Simulation summary

Crystal  Space group  Case  Functional  Remark  Extrinsic diffusion activation energy (fixed vacancy concentration) [eV]
cubic AlNi  Pm-3m, no. 221  vacancy-assisted La migration, on the Ni sublattice, in a pair with one Ni vacancy  PBEsol on r2SCAN geometries  the same calculation in r2SCAN missed its lab check; may not be converged with the cell's size  1.32
hexagonal TaN  P-6m2, no. 187  vacancy-assisted Ir migration, on the N sublattice, in a pair with one N vacancy  RPBE on r2SCAN geometries  the same calculation in r2SCAN missed its lab check  2.34